Simulation summary

- Rb2CaBr4 in C2/m, (001) surface, 8.1 Å film: HSE06 ionization potential 6.4 eV
- (001)-oriented Mg2ZnO3 surface in P4/nmm, slab thickness = 12.7 Å: HSE12s ionization potential 5.9 eV
- (11-20)-oriented ordered Sn0.2Ge0.8S0.2Se0.8 surface in R3m, slab thickness = 5.9 Å: HISS ionization potential 5.5 eV
- RbAlO2 in I-42d, (110) surface, 11.9 Å film: r2SCAN ionization potential 4.9 eV
- (11-20)-oriented ordered MgSe0.5Te0.5 surface in R3m, slab thickness = 10.9 Å: LDA ionization potential 5.9 eV
- molybdenum nitride trichloride (MoNCl3) in P-1, sheet, thickness 1 layer: r2SCAN+rVV10 ionization potential 8.0 eV
- Ra2Sn in Fm-3m, (111) surface, 9.8 Å film: r2SCAN ionization potential 2.1 eV
- GdSI, bismuth at the sulfur position in a sheet, 1/12 substitution: PBEsol ionization potential 5.7 eV
- HBiSe2O6, neutral vacant selenium site (site 1 of 2) in a sheet, 30 atoms per supercell: PBEsol (remark: doubtful) ionization potential 5.9 eV
- (11-20)-oriented LaYCu2O4 surface in P-3m1, slab thickness = 3.7 Å: HSE06 ionization potential 5.3 eV
- (11-20)-oriented ordered Ga0.75Al0.25P0.25As0.75 surface in P3m1, slab thickness = 4.0 Å: r2SCAN ionization potential 5.9 eV
- (100)-oriented InSbSe3 surface in Pnma, slab thickness = 10.1 Å: LDA ionization potential 5.6 eV
- (010)-oriented PbCdSn2Te4 surface in C2/m, slab thickness = 4.4 Å: r2SCAN ionization potential 4.9 eV
- (010)-oriented CdSbO2Cl surface in P21/m, slab thickness = 10.0 Å: HSE06 ionization potential 6.8 eV
- ZnAs2F12 in P-1, sheet, number of layers: 2: r2SCAN+D3(BJ) ionization potential 11.2 eV
- (010)-oriented PbCdOCl2 surface in P21/c, slab thickness = 6.0 Å: HSEsol ionization potential 7.9 eV
- (001)-oriented NaLiZnSe2 surface in C2/m, slab thickness = 7.9 Å: r2SCAN ionization potential 4.7 eV
- Cd3SSe2 in P63mc, (10-10) surface, 7.3 Å film: PBEsol ionization potential 5.7 eV
- (10-10)-oriented AuRhO2 surface in P63/mmc, slab thickness = 8.0 Å: HISS+SOC (remark: doubtful) ionization potential 5.4 eV
- (100)-oriented CsNaHgTe2 surface in I-4m2, slab thickness = 11.9 Å: HISS+SOC ionization potential 4.7 eV
- (11-20)-oriented CuSiAsS surface in R3m, slab thickness = 7.5 Å: r2SCAN ionization potential 5.3 eV
- (010)-oriented AgZnInSe3 surface in Cm, slab thickness = 8.3 Å: r2SCAN ionization potential 5.8 eV
- SnAt2 in P63mc, sheet, number of layers: 2: N12-SX ionization potential 5.5 eV
- (010)-oriented SrTaF7 surface in P21/m, slab thickness = 7.2 Å: LDA ionization potential 9.6 eV